{"formula": "Mg₃SSe₂", "sg": "Immm", "case": "at 5 GPa", "xc": "DFT-HSE06", "computed minimum direct band gap [eV]": 3.048}
{"formula": "Cs₂NaInH₆", "sg": "Fm3̄m", "case": "at 4.5 GPa", "xc": "DFT-r2SCAN", "ε_s": 8.2}